First-principles data

DD-RSH-CAM+SOC gives LaCN2F (Cmcm) a calculated band gap of 5.1 eV.

LDA predicts that Pd5In (P4/mmm, no. 123) (on the lattice of Au5In) has a calculated band gap of 0.0 eV.

HSE gives Lu3NbN4 (Cmmm, no. 65) (on the lattice of Sc3NbN4) a calculated band gap of 0.0 eV.

HSE predicts that SrAu2In (R-3m, no. 166) has a calculated band gap of 0.0 eV.